Computed values

Crystal	Symmetry	Case	Method	Surface energy [J m-2]
Ba3Bi3TaO12	R-3m	(02-21) surface	DFT-r2SCAN	0.69
Cs2MgGeTe4 (110)	#121	-	r2SCAN+rVV10	0.26
Nb5GeSb2 (211)	#140	-	r2SCAN+rVV10	1.91
AgScSe2 (10-14)	#166	-	DFT-r2SCAN	0.28